Compound & System & Theory & Remark & Mean static permittivity (at fixed strain) & Static permittivity normal to the film (at fixed strain, with its long axis at about 55° to the film's normal, its twofold axis at about 55° to the film's normal and the normal within its obtuse angle) & Mean optical permittivity & Lowest principal static permittivity (at fixed strain) & Middle principal static permittivity (at fixed strain) & Highest principal static permittivity (at fixed strain) \\
\hline
monoclinic P21/c ZrO$_2$ with uncompensated V_O on 1.56% of the O sites & clamped to the polar phase's (111) plane at +2% biaxial strain, in its own lowest orientation, Zr32O63 cell & r2SCAN & not checked against measurements & 21.7 & 22.5 & 5.22 & 18.0 & 23.3 & 23.9 \\